First-principles data

GaN, Mn at the Ga position paired with F at an interstitial site, charge +1, spin 1, about Cs symmetry, nucleus: Ga with 4 N at 1.93 to 2.02 Å, 3.23 Å from the atom with the most spin; PBEsol on HSE06 geometries (remark: may be spin-contaminated; the isotropic part lacks core polarization); Fermi contact term for ⁶⁹Ga 29.2 MHz; b(⁶⁹Ga) (axial hf term, A∥ = a + 2b) 2.85 MHz